Task: estimate the r²SCAN+rVV10 shifted to the HSE06 gap result for InOCl in No. 59.
Answer: a-axis refractive index at 589 nm 1.94, refractive index along the b axis at 589 nm 1.83 and refractive index for 589 nm light polarised parallel to the c-axis 1.90

Task: estimate the r²SCAN result for TaYb$_2$NaO$_6$ in No. 31.
Answer: shortest Ta–O distance 1.95 Å, shortest Na–O distance 2.13 Å and shortest Yb–O distance 2.19 Å

Q: What does r²SCAN give for In$_3$AgPt$_4$Ba$_2$ in No. 115?
A: The average volume per atom is 24 A^3/atom.

Task: estimate the HSE result for C3H3KN10O2 in P-1.
Answer: theoretical band-gap energy 4.1 eV

Q: What does r²SCAN give for Mo$_3$W$_2$Nb$_3$ in No. 71?
A: The shortest W–Mo distance is 2.75 Å, the shortest Nb–Mo distance is 2.77 Å, the shortest Nb–W distance is 2.77 Å and the closest Nb–Nb contact distance is 2.78 Å.

Task: estimate the r²SCAN+rVV10 result for Rb$_8$I$_4$Br$_3$ in No. 12.
Answer: average Bader volume of Rb 33.2 Å³, average Bader volume of I 63.2 Å³ and average Bader volume of Br 53.2 Å³

Task: estimate the r²SCAN+rVV10 result for Li2Te2O5 in P21/c.
Answer: Pugh ratio (K/G) 1.26, longitudinal wave speed c$_L$ 3.81 km/s, sound velocity v$_T$ (shear mode) 2.36 km/s, mean sound velocity v$_m$ 2.61 km/s, Debye temperature θ$_D$ 326 K and minimum lattice thermal conductivity κ$_{min}$ 0.84 W/(m K)

Q: What does r²SCAN give for Ga$_3$CoY$_4$ in No. 25?
A: The average volume per atom is 23 A^3/atom.